Computed values

α-cristobalite SiO2(101) slab bearing 4.9 single silanols (≡Si-OH) per square nanometer of surface, band of the antisymmetric C-H stretch of CH3 bonded to Si (6 modes per cell) at the reacting site before the step O-SiMe3* + MgCp2 → O-Mg(C5H5)* + Si(C5H5)Me3 (earlier: SiMe3(NMe2) binds at O-H and loses NMe2 as HNMe2), 1.6 nm² cell
functional: PBEsol
remark: such values missed their lab check in r2SCAN+rVV10
intensity-weighted band centre (harmonic): 3036 cm^-1